Relaxed structures from a DFT study of As substituting for Si at the coincidence interface of C54 TiSi2(001) with N-terminated TiN(111)

They can include metastable forms and reference structures, such as a clean host or a free molecule. Learned potentials proposed many of the starting structures, and made any amorphous part.

A slab (N76Si80Ti97), relaxed in r2SCAN with the first 59 atoms held:
253
Lattice="11.873 4.1324 0 2.3153 12.3972 0 0 0 33.91" pbc="T T F"
Ti 6.746 12.921 12.448
Ti 1.578 0.713 12.522
Ti 6.043 2.951 12.542
Ti 7.681 5.336 12.515
Ti 4.798 5.538 12.549
Ti 12.162 7.48 12.549
Ti 9.275 7.725 12.517
Ti 6.421 7.929 12.505
Ti 3.5 8.15 12.505
Ti 7.993 10.312 12.549
Ti 5.175 10.5 12.481
Ti 3.167 3.127 12.57
Ti 10.599 5.1 12.567
Ti 1.856 5.755 12.616
Ti 10.864 10.109 12.579
Ti 2.295 10.737 12.608
Ti 12.488 12.507 12.615
Ti 9.603 12.75 12.583
Ti 11.27 15.127 12.567
N 4.554 2.164 13.589
N 1.678 2.338 13.645
N 10.671 6.753 13.614
N 7.794 7.007 13.595
N 2.052 7.411 13.627
N 6.182 4.607 13.705
N 6.521 9.55 13.667
N 10.901 11.841 13.749
N 5.36 12.186 13.702
N 9.073 4.479 13.825
N 9.327 9.389 13.814
N 3.772 9.729 13.78
N 8.017 12.063 13.768
N 2.46 12.357 13.805
N 9.78 14.42 13.758
N 12.162 9.112 13.855
N 12.675 14.261 13.866
N 3.288 4.793 14.218
N 4.884 7.175 14.187
Si 6.691 12.444 15.05
Si 4.202 8.616 15.145
Ti 4.228 11.303 15.128
Ti 9.151 11.1 15.164
Ti 4.386 2.995 15.349
Si 9.044 5.598 15.298
Si 4.327 5.831 15.348
Ti 6.818 7.095 15.321
Ti 11.35 15.359 15.311
Si 1.913 1.937 15.376
Si 6.701 4.378 15.406
Ti 11.506 7.205 15.37
Si 9.211 8.439 15.38
Si 6.61 9.917 15.395
Si 11.436 12.152 15.444
Si 13.279 13.705 15.445
Si 9.079 14.273 15.39
Si 11.72 4.642 15.452
Ti 1.909 7.104 15.523
Si 11.635 9.757 15.483
Si 2.072 4.324 15.581
N 0.057 0.026 6.52
N 4.558 2.206 6.512
N 1.672 2.425 6.52
N 9.057 4.371 6.523
N 6.173 4.591 6.523
N 3.288 4.813 6.53
N 10.67 6.77 6.522
N 7.788 6.982 6.512
N 4.901 7.196 6.518
N 2.02 7.418 6.543
N 12.283 9.168 6.538
N 9.408 9.379 6.518
N 6.522 9.592 6.503
N 3.632 9.807 6.517
N 11.026 11.769 6.539
N 8.146 11.99 6.509
N 5.254 12.208 6.5
N 12.634 14.158 6.536
N 9.763 14.379 6.526
Ti 3.053 1.477 7.331
Ti 12.047 5.822 7.35
Ti 9.166 6.039 7.343
Ti 6.284 6.261 7.342
Ti 7.902 8.651 7.332
Ti 5.017 8.867 7.333
Ti 9.516 11.044 7.347
Ti 6.636 11.263 7.318
Ti 3.754 11.476 7.332
Ti 8.251 13.658 7.337
Ti 7.55 3.651 7.351
Ti 4.667 3.87 7.351
Ti 1.787 4.086 7.361
Ti 3.4 6.478 7.363
Ti 10.783 8.431 7.354
Ti 2.137 9.083 7.37
Ti 12.395 10.827 7.383
Ti 11.133 13.433 7.368
Ti 12.748 15.825 7.356
N 1.56 0.751 8.874
N 6.064 2.924 8.876
N 3.172 3.152 8.881
N 10.56 5.099 8.887
N 7.687 5.311 8.88
N 4.787 5.532 8.894
N 1.904 5.752 8.906
N 12.167 7.501 8.886
N 9.288 7.712 8.881
N 6.401 7.917 8.867
N 3.519 8.138 8.886
N 10.9 10.107 8.91
N 8.028 10.321 8.868
N 5.136 10.54 8.857
N 2.256 10.748 8.89
N 12.513 12.495 8.912
N 9.646 12.714 8.891
N 6.759 12.938 8.865
N 11.266 15.103 8.9
Ti 4.561 2.233 10.02
Ti 1.671 2.425 10.042
Ti 9.067 4.371 10.035
Ti 10.677 6.762 10.038
Ti 7.779 6.968 10.024
Ti 4.897 7.191 10.023
Ti 9.405 9.376 10.031
Ti 6.518 9.588 10.017
Ti 3.638 9.8 10.036
Ti 8.146 11.988 10.007
Ti 5.249 12.2 9.986
Ti 9.763 14.391 10.036
Ti 6.175 4.595 10.07
Ti 3.294 4.816 10.069
Ti 2.022 7.402 10.096
Ti 12.289 9.165 10.065
Ti 11.026 11.773 10.091
Ti 2.378 12.409 10.061
Ti 12.651 14.153 10.068
N 6.644 11.252 11.228
N 3.058 1.486 11.259
N 7.57 3.651 11.299
N 4.665 3.881 11.309
N 1.793 4.09 11.321
N 12.067 5.813 11.29
N 9.186 6.041 11.294
N 6.273 6.253 11.291
N 3.397 6.466 11.327
N 10.784 8.451 11.298
N 7.893 8.651 11.267
N 5.026 8.847 11.256
N 2.135 9.081 11.328
N 9.499 11.059 11.322
N 3.772 11.46 11.295
N 11.129 13.45 11.332
N 8.259 13.67 11.263
N 12.772 15.82 11.328
N 12.388 10.829 11.353
Ti 3.094 9.144 17.379
Ti 7.9 9.151 17.419
Si 5.506 10.651 17.438
Si 3.062 11.846 17.432
Si 7.864 11.908 17.411
Ti 5.541 13.344 17.377
Ti 10.287 5.034 17.464
Ti 5.527 5.065 17.512
Si 3.231 6.417 17.541
Si 5.503 7.801 17.488
Si 10.287 10.533 17.528
Ti 10.242 13.291 17.464
Si 12.64 14.761 17.526
Si 5.583 2.326 17.602
Si 0.868 2.375 17.591
Si 7.848 3.633 17.566
Si 3.187 3.65 17.586
Si 7.986 6.439 17.553
Si 10.258 7.744 17.568
Ti 12.712 9.177 17.664
Si 12.582 11.848 17.698
Si 7.976 10.558 19.535
Si 5.457 11.94 19.523
Ti 0.771 0.873 19.568
Si 3.148 7.788 19.627
Si 7.904 7.783 19.619
Ti 5.536 9.214 19.581
Si 3.157 10.556 19.581
Si 3.203 2.3 19.723
Si 5.462 3.621 19.733
Si 10.196 3.667 19.661
Ti 3.185 5.048 19.662
Ti 7.894 5.048 19.712
Si 10.337 6.424 19.653
Si 5.548 6.501 19.667
Ti 10.327 9.169 19.669
Si 10.242 11.897 19.676
Ti 7.846 13.276 19.677
Ti 12.611 13.341 19.683
Si 10.245 14.706 19.704
Si 0.809 3.588 19.761
Si 12.736 10.585 19.785
Ti 6.74 11.209 21.592
Si 4.269 12.628 21.622
Si 11.438 5.542 21.702
Si 6.798 8.538 21.707
Si 2.107 8.644 21.683
Si 4.324 9.938 21.715
Si 2.014 5.481 21.838
Si 6.639 5.799 21.82
Ti 9.107 7.115 21.788
Si 11.537 8.574 21.779
Si 9.095 9.861 21.79
Si 6.469 13.735 21.84
Si 11.421 14.031 21.841
Ti 13.816 15.344 21.775
Ti 6.685 2.988 21.936
Si 9.105 4.39 21.865
Si 4.389 4.565 21.869
Ti 4.31 7.188 21.911
Ti 11.489 11.229 21.909
Si 9.06 12.585 21.862
Ti 1.926 2.918 22.074
Si 4.403 2.857 23.555
Si 11.084 6.92 23.623
Si 1.835 7.174 23.552
Si 6.987 9.968 23.781
Ti 4.761 11.623 23.76
Si 6.78 4.697 23.924
Si 9.102 8.585 23.892
Si 4.79 9.023 23.87
Si 11.514 12.765 23.935
Si 11.527 4.052 24.018
Si 8.953 5.737 23.985
Ti 6.745 7.3 23.952
Si 2.335 9.839 23.97
Si 11.748 9.774 24.032
Si 9.127 13.722 23.974
Ti 11.324 15.42 24.04
Ti 9.365 11.164 24.086
Ti 3.078 4.956 24.165
Si 1.06 3.543 24.834
Ti 3.393 7.804 25.441
Ti 6.02 3.072 25.609
Si 5.154 5.647 25.568
Ti 10.695 8.494 25.916
Si 3.378 12.398 25.923
Ti 10.51 5.283 25.984
Si 4.343 10.209 26.037
Si 8.052 12.806 25.967
Si 8.023 8.412 26.055
Si 6.881 10.685 26.07
Ti 10.58 13.412 26.125
Ti 7.657 5.705 26.159
Si 12.862 12.201 26.24
Ti 13.224 14.732 26.2
Si 10.908 10.896 26.343
Si 8.634 3.444 26.67
Si 9.341 7.084 27.474

A slab (AsN76Si79Ti97), relaxed in r2SCAN with the first 59 atoms held:
253
Lattice="11.873 4.1324 0 2.3153 12.3972 0 0 0 33.91" pbc="T T F"
Ti 6.746 12.921 12.448
Ti 1.578 0.713 12.522
Ti 6.043 2.951 12.542
Ti 7.681 5.336 12.515
Ti 4.798 5.538 12.549
Ti 12.162 7.48 12.549
Ti 9.275 7.725 12.517
Ti 6.421 7.929 12.505
Ti 3.5 8.15 12.505
Ti 7.993 10.312 12.549
Ti 5.175 10.5 12.481
Ti 3.167 3.127 12.57
Ti 10.599 5.1 12.567
Ti 1.856 5.755 12.616
Ti 10.864 10.109 12.579
Ti 2.295 10.737 12.608
Ti 12.488 12.507 12.615
Ti 9.603 12.75 12.583
Ti 11.27 15.127 12.567
N 4.554 2.164 13.589
N 1.678 2.338 13.645
N 10.671 6.753 13.614
N 7.794 7.007 13.595
N 2.052 7.411 13.627
N 6.182 4.607 13.705
N 6.521 9.55 13.667
N 10.901 11.841 13.749
N 5.36 12.186 13.702
N 9.073 4.479 13.825
N 9.327 9.389 13.814
N 3.772 9.729 13.78
N 8.017 12.063 13.768
N 2.46 12.357 13.805
N 9.78 14.42 13.758
N 12.162 9.112 13.855
N 12.675 14.261 13.866
N 3.288 4.793 14.218
N 4.884 7.175 14.187
Si 6.691 12.444 15.05
Si 4.202 8.616 15.145
Ti 4.228 11.303 15.128
Ti 9.151 11.1 15.164
Ti 4.386 2.995 15.349
Si 9.044 5.598 15.298
Si 4.327 5.831 15.348
Ti 6.818 7.095 15.321
Ti 11.35 15.359 15.311
Si 1.913 1.937 15.376
Si 6.701 4.378 15.406
Ti 11.506 7.205 15.37
Si 9.211 8.439 15.38
Si 6.61 9.917 15.395
Si 11.436 12.152 15.444
Si 13.279 13.705 15.445
Si 9.079 14.273 15.39
Si 11.72 4.642 15.452
Ti 1.909 7.104 15.523
Si 11.635 9.757 15.483
Si 2.072 4.324 15.581
N 0.057 0.026 6.519
N 4.558 2.206 6.512
N 1.672 2.425 6.52
N 9.057 4.37 6.523
N 6.173 4.59 6.523
N 3.288 4.813 6.53
N 10.67 6.77 6.522
N 7.788 6.981 6.512
N 4.9 7.196 6.518
N 2.019 7.417 6.543
N 12.283 9.168 6.538
N 9.408 9.379 6.518
N 6.522 9.592 6.503
N 3.632 9.807 6.517
N 11.026 11.769 6.539
N 8.145 11.99 6.509
N 5.254 12.208 6.5
N 12.634 14.158 6.536
N 9.763 14.379 6.526
Ti 3.053 1.476 7.331
Ti 12.047 5.822 7.35
Ti 9.166 6.039 7.343
Ti 6.284 6.261 7.342
Ti 7.902 8.651 7.332
Ti 5.017 8.867 7.333
Ti 9.516 11.044 7.348
Ti 6.636 11.263 7.318
Ti 3.754 11.476 7.332
Ti 8.251 13.658 7.337
Ti 7.55 3.651 7.351
Ti 4.666 3.869 7.351
Ti 1.787 4.086 7.361
Ti 3.4 6.478 7.363
Ti 10.783 8.431 7.354
Ti 2.137 9.083 7.37
Ti 12.395 10.827 7.383
Ti 11.133 13.433 7.368
Ti 12.748 15.825 7.355
N 1.559 0.751 8.874
N 6.064 2.924 8.876
N 3.172 3.153 8.881
N 10.56 5.099 8.886
N 7.686 5.311 8.88
N 4.786 5.532 8.894
N 1.904 5.752 8.906
N 12.167 7.501 8.886
N 9.288 7.712 8.881
N 6.401 7.917 8.867
N 3.519 8.138 8.885
N 10.9 10.107 8.91
N 8.028 10.32 8.868
N 5.136 10.54 8.857
N 2.256 10.748 8.89
N 12.513 12.495 8.912
N 9.646 12.714 8.892
N 6.759 12.938 8.865
N 11.266 15.103 8.901
Ti 4.561 2.233 10.02
Ti 1.671 2.425 10.043
Ti 9.066 4.372 10.035
Ti 10.676 6.763 10.037
Ti 7.778 6.968 10.024
Ti 4.897 7.191 10.023
Ti 9.405 9.376 10.03
Ti 6.518 9.589 10.017
Ti 3.638 9.8 10.036
Ti 8.145 11.988 10.008
Ti 5.249 12.2 9.986
Ti 9.764 14.391 10.037
Ti 6.175 4.596 10.07
Ti 3.294 4.816 10.069
Ti 2.022 7.402 10.095
Ti 12.289 9.165 10.065
Ti 11.026 11.773 10.091
Ti 2.378 12.409 10.06
Ti 12.65 14.152 10.068
N 6.644 11.252 11.228
N 3.058 1.486 11.259
N 7.57 3.651 11.299
N 4.665 3.881 11.309
N 1.793 4.09 11.321
N 12.067 5.813 11.29
N 9.186 6.041 11.294
N 6.272 6.252 11.291
N 3.397 6.466 11.327
N 10.784 8.451 11.298
N 7.893 8.651 11.267
N 5.026 8.847 11.256
N 2.135 9.081 11.327
N 9.499 11.059 11.322
N 3.772 11.46 11.295
N 11.129 13.45 11.332
N 8.259 13.67 11.264
N 12.772 15.82 11.328
N 12.388 10.829 11.353
Ti 3.097 9.143 17.374
Ti 7.901 9.154 17.431
Si 3.061 11.849 17.443
Si 7.865 11.906 17.404
Ti 5.546 13.34 17.39
Ti 10.287 5.037 17.461
Ti 5.528 5.077 17.512
Si 3.236 6.417 17.537
Si 5.5 7.815 17.502
Si 10.286 10.534 17.512
Si 5.515 10.645 17.458
Ti 10.246 13.301 17.456
Si 12.648 14.772 17.519
Si 5.587 2.346 17.598
Si 0.862 2.355 17.588
Si 7.851 3.648 17.569
Si 3.191 3.652 17.584
Si 7.985 6.45 17.568
Si 10.254 7.732 17.56
Ti 12.716 9.178 17.662
Si 12.586 11.85 17.696
Si 7.965 10.566 19.545
Ti 0.799 0.864 19.597
Si 3.184 7.779 19.622
Si 7.879 7.787 19.643
Ti 5.54 9.221 19.633
Ti 10.323 9.168 19.633
Si 3.197 10.554 19.578
Si 5.47 11.928 19.561
Si 10.269 11.898 19.644
Si 3.209 2.285 19.713
Si 0.83 3.576 19.728
Si 5.449 3.636 19.73
Si 10.197 3.672 19.651
Ti 3.189 5.047 19.669
Ti 7.883 5.058 19.736
Si 10.337 6.422 19.655
Si 5.524 6.517 19.677
Ti 7.855 13.285 19.651
Ti 12.625 13.356 19.669
Si 10.236 14.718 19.694
Si 12.76 10.597 19.781
Si 2.143 8.656 21.626
Si 11.421 5.498 21.711
Si 11.561 8.613 21.696
Si 9.124 9.838 21.743
Ti 6.798 11.236 21.662
Si 4.289 12.534 21.674
Ti 13.784 15.346 21.742
Si 6.62 5.886 21.813
Ti 9.11 7.104 21.796
Si 6.811 8.603 21.8
Si 4.352 9.988 21.805
Si 9.104 12.61 21.774
Si 6.529 13.756 21.808
Si 11.398 14.009 21.849
Ti 6.674 3.023 21.918
Si 9.145 4.406 21.86
Si 4.348 4.566 21.925
Si 2.027 5.444 21.85
Ti 11.501 11.255 21.89
Ti 1.94 2.842 21.988
Ti 4.329 7.233 21.988
Si 11.346 7.071 23.482
Si 1.832 7.18 23.453
Si 4.179 2.8 23.616
As 6.846 4.695 23.921
Si 9.173 8.571 23.885
Si 11.75 9.711 23.948
Si 1.989 9.767 23.853
Si 7.125 10.001 23.906
Ti 9.421 11.191 23.907
Si 9.201 13.758 23.868
Si 9.122 5.769 24.041
Ti 6.79 7.339 24.03
Ti 5.26 12.176 23.957
Ti 11.356 15.397 24.024
Si 4.886 9.24 24.061
Si 11.578 12.792 24.084
Si 13.881 16.309 24.101
Ti 2.858 4.943 24.276
Si 1.65 2.686 24.649
Ti 3.236 7.868 25.4
Ti 5.897 3.102 25.496
Si 7.498 12.868 25.451
Si 4.988 5.736 25.581
Si 3.576 10.483 25.634
Si 1.112 0.554 25.844
Ti 11.025 8.152 25.786
Ti 10.349 4.896 26.142
Si 8.282 8.264 26.097
Ti 10.131 13.086 26.138
Ti 12.856 14.383 26.111
Ti 7.612 5.605 26.17
Si 10.785 10.556 26.341
Si 8.425 10.794 26.363
Si 12.645 11.977 26.436
Si 8.358 3.195 26.649
Si 9.551 6.867 27.426

A slab (N76Si80Ti97), relaxed in r2SCAN with the first 59 atoms held:
253
Lattice="11.873 4.1324 0 2.3153 12.3972 0 0 0 33.91" pbc="T T F"
Ti 6.746 12.921 12.448
Ti 1.578 0.713 12.522
Ti 6.043 2.951 12.542
Ti 7.681 5.336 12.515
Ti 4.798 5.538 12.549
Ti 12.162 7.48 12.549
Ti 9.275 7.725 12.517
Ti 6.421 7.929 12.505
Ti 3.5 8.15 12.505
Ti 7.993 10.312 12.549
Ti 5.175 10.5 12.481
Ti 3.167 3.127 12.57
Ti 10.599 5.1 12.567
Ti 1.856 5.755 12.616
Ti 10.864 10.109 12.579
Ti 2.295 10.737 12.608
Ti 12.488 12.507 12.615
Ti 9.603 12.75 12.583
Ti 11.27 15.127 12.567
N 4.554 2.164 13.589
N 1.678 2.338 13.645
N 10.671 6.753 13.614
N 7.794 7.007 13.595
N 2.052 7.411 13.627
N 6.182 4.607 13.705
N 6.521 9.55 13.667
N 10.901 11.841 13.749
N 5.36 12.186 13.702
N 9.073 4.479 13.825
N 9.327 9.389 13.814
N 3.772 9.729 13.78
N 8.017 12.063 13.768
N 2.46 12.357 13.805
N 9.78 14.42 13.758
N 12.162 9.112 13.855
N 12.675 14.261 13.866
N 3.288 4.793 14.218
N 4.884 7.175 14.187
Si 6.691 12.444 15.05
Si 4.202 8.616 15.145
Ti 4.228 11.303 15.128
Ti 9.151 11.1 15.164
Ti 4.386 2.995 15.349
Si 9.044 5.598 15.298
Si 4.327 5.831 15.348
Ti 6.818 7.095 15.321
Ti 11.35 15.359 15.311
Si 1.913 1.937 15.376
Si 6.701 4.378 15.406
Ti 11.506 7.205 15.37
Si 9.211 8.439 15.38
Si 6.61 9.917 15.395
Si 11.436 12.152 15.444
Si 13.279 13.705 15.445
Si 9.079 14.273 15.39
Si 11.72 4.642 15.452
Ti 1.909 7.104 15.523
Si 11.635 9.757 15.483
Si 2.072 4.324 15.581
N 0.057 0.026 6.519
N 4.558 2.206 6.512
N 1.672 2.425 6.52
N 9.057 4.37 6.523
N 6.173 4.591 6.523
N 3.288 4.813 6.53
N 10.67 6.77 6.522
N 7.788 6.981 6.512
N 4.9 7.196 6.518
N 2.019 7.417 6.542
N 12.283 9.168 6.538
N 9.408 9.379 6.518
N 6.522 9.592 6.503
N 3.632 9.807 6.517
N 11.026 11.769 6.539
N 8.145 11.99 6.509
N 5.254 12.208 6.5
N 12.634 14.158 6.536
N 9.763 14.379 6.526
Ti 3.053 1.476 7.331
Ti 12.047 5.822 7.35
Ti 9.166 6.039 7.343
Ti 6.284 6.261 7.342
Ti 7.902 8.651 7.332
Ti 5.017 8.867 7.333
Ti 9.516 11.044 7.348
Ti 6.636 11.263 7.318
Ti 3.754 11.476 7.332
Ti 8.251 13.658 7.337
Ti 7.55 3.651 7.351
Ti 4.666 3.869 7.351
Ti 1.787 4.086 7.361
Ti 3.4 6.478 7.363
Ti 10.783 8.431 7.354
Ti 2.137 9.083 7.37
Ti 12.395 10.827 7.383
Ti 11.133 13.433 7.368
Ti 12.748 15.825 7.355
N 1.559 0.751 8.874
N 6.064 2.924 8.876
N 3.172 3.153 8.881
N 10.56 5.099 8.886
N 7.686 5.311 8.88
N 4.786 5.532 8.894
N 1.904 5.752 8.906
N 12.167 7.501 8.886
N 9.288 7.712 8.881
N 6.401 7.917 8.867
N 3.519 8.138 8.885
N 10.9 10.107 8.91
N 8.028 10.32 8.868
N 5.136 10.54 8.857
N 2.256 10.748 8.89
N 12.513 12.495 8.912
N 9.646 12.714 8.892
N 6.759 12.938 8.865
N 11.266 15.103 8.9
Ti 4.561 2.233 10.02
Ti 1.671 2.424 10.043
Ti 9.066 4.372 10.035
Ti 10.676 6.762 10.037
Ti 7.778 6.968 10.024
Ti 4.897 7.191 10.023
Ti 9.405 9.376 10.03
Ti 6.517 9.589 10.017
Ti 3.638 9.8 10.036
Ti 8.145 11.988 10.008
Ti 5.249 12.2 9.986
Ti 9.764 14.391 10.037
Ti 6.174 4.596 10.07
Ti 3.294 4.816 10.069
Ti 2.022 7.402 10.095
Ti 12.289 9.165 10.065
Ti 11.026 11.773 10.091
Ti 2.378 12.409 10.06
Ti 12.65 14.152 10.068
N 6.644 11.252 11.228
N 3.058 1.486 11.259
N 7.57 3.651 11.299
N 4.665 3.881 11.309
N 1.793 4.09 11.321
N 12.067 5.813 11.29
N 9.186 6.041 11.294
N 6.272 6.252 11.291
N 3.397 6.466 11.327
N 10.784 8.451 11.298
N 7.893 8.651 11.267
N 5.026 8.847 11.256
N 2.135 9.081 11.327
N 9.499 11.059 11.322
N 3.772 11.46 11.295
N 11.129 13.45 11.332
N 8.259 13.67 11.264
N 12.772 15.82 11.328
N 12.388 10.829 11.353
Ti 3.097 9.142 17.375
Ti 7.9 9.152 17.428
Si 3.058 11.848 17.445
Si 7.864 11.905 17.404
Ti 5.545 13.338 17.39
Ti 10.285 5.035 17.461
Ti 5.527 5.076 17.514
Si 3.236 6.416 17.536
Si 5.499 7.811 17.504
Si 10.285 10.533 17.512
Si 5.513 10.643 17.458
Ti 10.244 13.299 17.457
Si 12.648 14.771 17.521
Si 5.585 2.343 17.596
Si 0.862 2.351 17.589
Si 3.189 3.648 17.584
Si 7.851 3.644 17.567
Si 7.985 6.449 17.563
Si 10.255 7.732 17.559
Ti 12.715 9.176 17.662
Si 12.586 11.851 17.696
Si 7.965 10.561 19.541
Ti 0.792 0.863 19.603
Si 3.186 7.775 19.623
Si 7.88 7.785 19.637
Ti 5.539 9.217 19.632
Ti 10.323 9.165 19.633
Si 3.193 10.55 19.582
Si 5.465 11.927 19.56
Si 10.265 11.897 19.645
Si 3.21 2.284 19.718
Si 0.83 3.573 19.729
Si 5.449 3.635 19.728
Si 10.185 3.673 19.655
Ti 3.187 5.047 19.662
Ti 7.881 5.057 19.727
Si 10.333 6.421 19.652
Si 5.539 6.512 19.692
Ti 7.85 13.281 19.65
Ti 12.62 13.356 19.673
Si 10.228 14.717 19.696
Si 12.759 10.597 19.779
Si 2.142 8.648 21.627
Si 11.391 5.482 21.708
Si 11.559 8.604 21.697
Si 9.122 9.829 21.742
Ti 6.794 11.222 21.654
Si 4.277 12.538 21.677
Ti 13.774 15.336 21.743
Si 2.018 5.437 21.841
Si 6.638 5.843 21.84
Ti 9.11 7.096 21.792
Si 6.808 8.581 21.79
Si 4.355 9.985 21.811
Si 9.094 12.6 21.771
Si 6.516 13.739 21.82
Ti 6.661 3.017 21.923
Si 9.09 4.397 21.881
Si 4.358 4.588 21.902
Ti 11.498 11.25 21.887
Si 11.388 14.007 21.852
Ti 1.942 2.844 21.997
Ti 4.329 7.231 21.994
Si 11.291 7.051 23.476
Si 1.826 7.167 23.453
Si 4.276 2.857 23.563
Si 6.795 4.723 23.901
Si 9.179 8.555 23.883
Si 11.741 9.712 23.942
Si 1.981 9.757 23.852
Si 7.122 9.98 23.892
Ti 9.418 11.18 23.904
Ti 5.246 12.076 23.931
Si 9.198 13.746 23.86
Si 9.035 5.724 24.035
Ti 6.798 7.333 24.028
Ti 11.31 15.392 24.042
Si 4.88 9.216 24.062
Si 11.571 12.788 24.078
Si 13.84 16.304 24.086
Ti 2.846 4.915 24.253
Si 1.551 2.7 24.665
Ti 3.234 7.84 25.392
Si 7.489 12.855 25.436
Ti 5.936 3.073 25.486
Si 5.065 5.683 25.454
Si 3.572 10.437 25.638
Si 1.103 0.51 25.816
Ti 11.041 8.153 25.787
Ti 10.346 4.886 26.137
Si 8.289 8.258 26.093
Ti 10.129 13.073 26.133
Ti 12.857 14.378 26.11
Ti 7.608 5.576 26.159
Si 10.783 10.55 26.343
Si 8.421 10.786 26.361
Si 12.646 11.968 26.426
Si 8.354 3.182 26.648
Si 9.56 6.86 27.412
